[r2SCAN+rVV10] Al2SbP in I-42d, at 300 K: median free path (heat carriers) = 540 nm, median speed (heat carriers) = 3.0 km/s, median lifetime (heat carriers) = 180 ps
[r²SCAN] AmNa5O6 in #12, 300 K: median free path (heat carriers) = 10 nm, median speed (heat carriers) = 2.8 km/s, median lifetime (heat carriers) = 4.4 ps
[r²SCAN] ScGaO3 in C2/c, at 600 K: median free path (heat carriers) = 39 nm, median speed (heat carriers) = 3.7 km/s, median lifetime (heat carriers) = 9.7 ps
[r²SCAN] BeCd3S4 in #215, 600 K: median free path (heat carriers) = 50 nm, median speed (heat carriers) = 2.1 km/s, median lifetime (heat carriers) = 16 ps
[r²SCAN] Ag2Cu2S4Ti in #121, 300 K: median free path (heat carriers) = 26 nm, median speed (heat carriers) = 1.8 km/s, median lifetime (heat carriers) = 10 ps
[r2SCAN+U] FeO6TeY in #163, 300 K: median free path (heat carriers) = 46 nm, median speed (heat carriers) = 3.3 km/s, median lifetime (heat carriers) = 13 ps
[r²SCAN] BaGa2Ge2O8 in #14, 600 K: median free path (heat carriers) = 16 nm, median speed (heat carriers) = 2.2 km/s, median lifetime (heat carriers) = 7.1 ps
[r2SCAN+U] Co2O6Te in #136, 600 K: median free path (heat carriers) = 37 nm, median speed (heat carriers) = 4.4 km/s, median lifetime (heat carriers) = 8.1 ps
[r2SCAN+U] Mn2NdO5 in #55, 600 K: median free path (heat carriers) = 48 nm, median speed (heat carriers) = 3.4 km/s, median lifetime (heat carriers) = 11 ps
[r²SCAN] MgNa2Sn in #194, 300 K: median free path (heat carriers) = 18 nm, median speed (heat carriers) = 2.3 km/s, median lifetime (heat carriers) = 7.3 ps
[r²SCAN] barium hexagallate in #186, 300 K: median free path (heat carriers) = 20 nm, median speed (heat carriers) = 3.2 km/s, median lifetime (heat carriers) = 7.2 ps
[r2SCAN+rVV10] hafnium diselenide in #166, 600 K: median free path (heat carriers) = 40 nm, median speed (heat carriers) = 2.5 km/s, median lifetime (heat carriers) = 12 ps
[r²SCAN] CaF4Pd in #140, 300 K: median free path (heat carriers) = 26 nm, median speed (heat carriers) = 2.6 km/s, median lifetime (heat carriers) = 8.6 ps
[r²SCAN] GeRuS in #31, 300 K: median free path (heat carriers) = 94 nm, median speed (heat carriers) = 3.4 km/s, median lifetime (heat carriers) = 25 ps
[r2SCAN+U] F3OW in #19, 600 K: median free path (heat carriers) = 6.3 nm, median speed (heat carriers) = 1.9 km/s, median lifetime (heat carriers) = 3.6 ps
[r²SCAN] silver bismuth tungstate in #82, 300 K: median free path (heat carriers) = 1.9 nm, median speed (heat carriers) = 1.7 km/s, median lifetime (heat carriers) = 1.5 ps
[r²SCAN] KO2Sb in #15, 300 K: median free path (heat carriers) = 16 nm, median speed (heat carriers) = 2.3 km/s, median lifetime (heat carriers) = 7.1 ps
[r²SCAN] CuS7SiSm3 in #173, 600 K: median free path (heat carriers) = 21 nm, median speed (heat carriers) = 2.5 km/s, median lifetime (heat carriers) = 7.8 ps
[r2SCAN+U] Ni2PdF6 in P-31m, at 600 K: median free path (heat carriers) = 17 nm, median speed (heat carriers) = 2.5 km/s, median lifetime (heat carriers) = 5.7 ps
[r²SCAN] InMnS7Y3 in #173, 300 K: median free path (heat carriers) = 24 nm, median speed (heat carriers) = 2.5 km/s, median lifetime (heat carriers) = 8.2 ps
[r2SCAN+rVV10] tetragonal lead(II) oxide, 600 K: median free path (heat carriers) = 9.5 nm, median speed (heat carriers) = 1.9 km/s, median lifetime (heat carriers) = 6.0 ps
[r²SCAN] europium fluorochloride in #129, 300 K: median free path (heat carriers) = 11 nm, median speed (heat carriers) = 2.0 km/s, median lifetime (heat carriers) = 5.8 ps
[r²SCAN] CaHf(BO3)2 in R-3, at 300 K: median free path (heat carriers) = 42 nm, median speed (heat carriers) = 3.0 km/s, median lifetime (heat carriers) = 12 ps
[r²SCAN] dicobalt boride in #140, 300 K: median free path (heat carriers) = 36 nm, median speed (heat carriers) = 3.7 km/s, median lifetime (heat carriers) = 8.8 ps
[r2SCAN+U] Ca2FeNbO6 in #14, 300 K: median free path (heat carriers) = 26 nm, median speed (heat carriers) = 3.7 km/s, median lifetime (heat carriers) = 5.6 ps
[r2SCAN+rVV10] ordered Mg0.5Hg0.5Se in #8, 300 K: median free path (heat carriers) = 6.7 nm, median speed (heat carriers) = 1.6 km/s, median lifetime (heat carriers) = 3.9 ps
[r²SCAN] Cl2Cu3O4Sr2 in #139, 600 K: median free path (heat carriers) = 6.3 nm, median speed (heat carriers) = 2.8 km/s, median lifetime (heat carriers) = 2.5 ps
[r2SCAN+rVV10] WMoSe2S2 in P3m1, at 600 K: median free path (heat carriers) = 88 nm, median speed (heat carriers) = 2.9 km/s, median lifetime (heat carriers) = 22 ps
[r2SCAN+rVV10] As2InK2Na in #72, 300 K: median free path (heat carriers) = 19 nm, median speed (heat carriers) = 1.9 km/s, median lifetime (heat carriers) = 9.1 ps
[r2SCAN+U] AgCrOF4 in P-1, at 300 K: median free path (heat carriers) = 7.4 nm, median speed (heat carriers) = 2.9 km/s, median lifetime (heat carriers) = 2.8 ps
[r²SCAN] F6Mg2Zn in #58, 300 K: median free path (heat carriers) = 29 nm, median speed (heat carriers) = 2.8 km/s, median lifetime (heat carriers) = 8.1 ps
[r²SCAN] Ca2F6Mg in #136, 600 K: median free path (heat carriers) = 3.0 nm, median speed (heat carriers) = 3.0 km/s, median lifetime (heat carriers) = 0.85 ps